Computed values

Formula, Symmetry, Case, experimental value, Theory, Calculated smallest direct gap [eV]
LaCuOSe, "P4/nmm, #129", "(100) surface plane, 4.0 Å film", bulk LaCuOSe (P4/nmm): band gap 2.8 eV (direct), PBEsol, 1.133
HfTiO4, "P2_1/m, #11", "(010) surface plane, 5.5 Å film", -, HSEsol, 5.300